DFT results

When the (010) surface plane of Nb-Cr compound Nb5Cr [Cmmm] (20.0 Å film) is calculated with PBEsol, the surface energy is 2.3 J/m².
When the (11-20) surface plane of ordered ScTe0.5Se0.5 [P63/mmc] (9.7 Å film) is calculated with PET-OMat-S (machine-learned potential), the surface energy is 0.8 J/m².
When the (100) surface plane of In2GaAs2Sb [I-4m2] (10.7 Å film) is calculated with PBEsol, the surface energy is 0.5 J/m².
We ran HSE06 on the (100) surface plane of V-Mo-Ru compound VMoRu [P4/nmm] (6.0 Å film) (remark: doubtful: it includes the strain energy of another functional's geometry) and found that its surface energy is 3.2 J/m².
We ran HSE12 on the (101) surface plane of scandium hafnium phosphide (Sc2HfP2) [P4/mbm] (12.7 Å film) (remark: doubtful: it includes the strain energy of another functional's geometry) and found that its surface energy is 2.0 J/m².
When the (010) surface plane of Y6C2NTe3 [C2/m] (11.3 Å film) is calculated with HSE06 (remark: doubtful: it includes the strain energy of another functional's geometry), the surface energy is 1.2 J/m².
We ran r2SCAN on the (11-20) surface plane of tantalum vanadium chromium carbide (TaVCrC2) [R3m] (4.5 Å film) and found that its surface energy is 3.2 J/m².
When the (100) surface of PbSnSe2 [P4/nmm] (6.5 Å film) is calculated with rev-vdW-DF2 (remark: doubtful: it includes the strain energy of another functional's geometry), the surface energy is 0.5 J/m².
We ran EAM (force field) on the (100) surface plane of Fe-Pd-Ni compound FePd2Ni6 [C2/m] (10.2 Å film) and found that its surface energy is 2.0 J/m².
When the (110) surface of Zr2InAl [Pmmm] (5.0 Å film) is calculated with AM05, the surface energy is 1.6 J/m².
We ran r2SCAN on the (100) surface plane of calcium lanthanum thorium nitride (CaLa2ThN4) [I4/mmm] (12.8 Å film) and found that its surface energy is 0.7 J/m².
We ran r2SCAN on the (110) surface plane of Al2SiTe [I-42d] (14.7 Å film) and found that its surface energy is 0.7 J/m².
We ran optB88-vdW on the (010) surface plane of Pd-Cu-In compound Pd4Cu3In2 [C2/m] (4.0 Å film) (remark: doubtful: it includes the strain energy of another functional's geometry) and found that its surface energy is 1.4 J/m².
When the (010) surface of Zr2CoGe2 [C2/m] (7.9 Å film) is calculated with HSE06 (remark: doubtful: it includes the strain energy of another functional's geometry), the surface energy is 2.3 J/m².
When the (110) surface of La5CS4 [I4/m] (6.4 Å film) is calculated with r2SCAN, the surface energy is 0.9 J/m².
When the (110) surface plane of Sc-Zr-Au compound Sc5ZrAu4 [P4/mmm] (4.7 Å film) is calculated with HSE06 (remark: doubtful: it includes the strain energy of another functional's geometry), the surface energy is 1.2 J/m².
We ran HISS on the (010) surface of Sc2Cr2CSi2 [C2/m] (8.6 Å film) (remark: doubtful: it includes the strain energy of another functional's geometry) and found that its surface energy is 2.4 J/m².
When the (11-20) surface plane of sodium silver gold telluride (Na2AgAuTe2) [P-6m2] (9.3 Å film) is calculated with HSE06 (remark: doubtful: it includes the strain energy of another functional's geometry), the surface energy is 0.3 J/m².
When the (11-20) surface plane of platinum palladium germanide (Pt2PdGe4) [R-3m] (6.0 Å film) is calculated with HSE06 (remark: doubtful: it includes the strain energy of another functional's geometry), the surface energy is 0.9 J/m².
When the (110) surface plane of ordered Mg0.2Cd0.8O [I4/mmm] (9.3 Å film) is calculated with SevenNet-0 (machine-learned potential), the surface energy is 0.5 J/m².
We ran SOGGA on the (100) surface plane of Sr-Pt-Al compound Sr2Pt2Al3 [C2/m] (14.6 Å film) (remark: doubtful: it includes the strain energy of another functional's geometry) and found that its surface energy is 1.2 J/m².
We ran MACE-MPA-0+D3(BJ) (machine-learned potential) on the (100) surface plane of ordered Mg0.4Cd0.4Zn0.2S [Imm2] (8.0 Å film) and found that its surface energy is 0.6 J/m².
When the (100) surface of Pd4Cu5 [I4/mmm] (8.0 Å film) is calculated with r2SCAN, the surface energy is 1.8 J/m².
We ran PBEsol on the (10-10) surface of AuCuSn2 [P-3m1] (11.0 Å film) and found that its surface energy is 0.8 J/m².
When the (11-20) surface of Ge4S2SeTe [R3m] (9.8 Å film) is calculated with HSEsol (remark: doubtful: it includes the strain energy of another functional's geometry), the surface energy is 0.3 J/m².
When the (010) surface plane of Fe-Co-Pt-Ni compound Fe4Co4PtNi [Amm2] (5.4 Å film) is calculated with HSE06 (remark: doubtful: it includes the strain energy of another functional's geometry), the surface energy is 1.8 J/m².
We ran PET-OMat-S (machine-learned potential) on the (100) surface plane of Ni6SbTe2 [I4mm] (5.6 Å film) (remark: doubtful: the cells may differ in a second way, such as a distortion that only some of them made, so their differences needn't come from the stated change) and found that its surface energy is 1.0 J/m².
We ran PBEsol on the (100) surface of Cd2Hg2ZnTe5 [I-4m2] (4.5 Å film) and found that its surface energy is 0.2 J/m².
We ran HISS on the (100) surface plane of Pt-Pd-Bi compound Pt4Pd4Bi [I4/mmm] (16.9 Å film) (remark: doubtful: it includes the strain energy of another functional's geometry) and found that its surface energy is 1.6 J/m².
When the (010) surface of PtGeS [Pca21] (11.8 Å film) is calculated with PET-OMat-S+D3(BJ) (machine-learned potential), the surface energy is 1.8 J/m².
When the (100) surface plane of Sr-Mg-Ir compound SrMg2Ir2 [I4/mmm] (13.1 Å film) is calculated with PBEsol, the surface energy is 1.3 J/m².
We ran EAM (force field) on the (10-11) surface plane of Cu-Al compound CuAl4 [R-3m] (12.1 Å film) and found that its surface energy is 1.1 J/m².